formula & symmetry & case & method & remark & result \\
\hline
Dy$_3$U$_2$Ru$_4$ intermetallic & C2/m & - & r²SCAN & 4f moments left out & net moment 0.00 μB per atom \\
Ti3TaAl2C2 & P3m1 & - & r²SCAN & - & shear modulus 130 GPa; Young's modulus 307 GPa \\
Sb8Se9S3 & P-1 & As on Se's site & the study of a defect (r2SCAN+rVV10, against HSE06's band edges, with one trapped carrier's self-interaction removed) & - & defect's formation energy in mid-gap, under the growth that favours it 0.60 eV \\
Ba$_6$Zn$_2$Ga intermetallic & Fmmm & - & r2SCAN+rVV10, for its lowest face & - & surface energy 0.31 J/m²; work function 2.59 eV \\
niobium cobalt germanide (Nb$_2$Co$_3$Ge) & P6$_3$/mmc & (10$\bar{1}$3) surface & r²SCAN & - & surface energy 2.38 J/m² \\
Y8TcSi7O28 & P1 & - & r²SCAN & the magnetic order is undecided & largest atomic moment 0.48 μB; magnetisation 0.02 T; lead of parallel spins over the best other order 0.0 meV per magnetic atom \\
bismuth scandium selenide (BiScSe$_3$) & P2$_1$/m & - & r2SCANh & - & energy of formation -1.20 eV per atom \\
As1 Te1 (100) & Fm$\bar{3}$m & - & r²SCAN & - & adsorption energy of whole NH3 in r2SCAN -0.17 eV \\
lead magnesium oxide (PbMgO$_3$) & R$\bar{3}$ & (01$\bar{1}$5) surface & r²SCAN & - & surface energy 1.15 J/m² \\
O8 Sr1 Te3 & P4$_2$/m & Ta$_\text{Te}$ & the study of a defect (r2SCAN, against HSE06's band edges) & - & defect's formation energy in mid-gap, under the growth that favours it 2.62 eV \\
wadsleyite-type cobalt orthosilicate & - & - & HSE06 (on a learned potential's structures, which DFT didn't relax again where its forces were small, with any size correction from that potential's own relaxations, and in HSE06's lattice) & - & migration barrier for interstitial Cu along the easiest path, by HSE06 1.537 eV \\
Cd4 O1 S3 & Pmn2$_1$ & Na$_\text{Cd}$ & r2SCAN, against HSE06's band edges & - & defect's donor level, below the conduction-band bottom 1.08 eV; defect's deepest level, from the nearer band edge 0.69 eV; dopant acceptor level above the valence-band top 0.69 eV \\
Co2MnSn & Fm-3m & interstitial F & r²SCAN & - & volume that one added F atom takes up 16.5 Å³; change of the cell's net moment with one F atom added 0.98 μB \\
magnesium mercury sulfide (Mg$_4$HgS$_5$) & R3m & - & HSE06 & - & net moment 0.00 μB per atom \\
Hg$_3$Cd$_2$ intermetallic & Fdd2 & - & r²SCAN & - & density 11.01 g/cm³; energy above competing phases 14 meV/atom; cohesive energy 0.69 eV/atom; states at Fermi level 0.31 per eV per atom \\
zinc beryllium oxide (ZnBe$_3$O$_4$) & I$\bar{4}$2m & - & r²SCAN & - & volume 7.9 Å³ per atom \\